Simulation summary

Al2BeN4Si (#121) by HSE06 -> formation energy from the elements -1.4 eV atom⁻¹
BPt2 (#166) by rev-vdW-DF2 -> theoretical band gap 0.0 eV
ordered CsSn0.5Ge0.5 (#112) by HSE06 -> theoretical E_g^dir 1.62 eV
LuSb2Sc (#166) by r2SCAN -> net magnetization 0.0 μ_B/atom
BeBr2 (#137) by HSE06 -> theoretical band gap 5.3 eV
Ba4Ge2LiN5O (#2) by HSE06 -> theoretical E_g^dir 3.06 eV
Al2Te4Zn (#112) by HSE06 -> theoretical band gap 2.3 eV
MnCo2Ga3 (P4/mmm) by r2SCAN -> net magnetization 0.0 μ_B/atom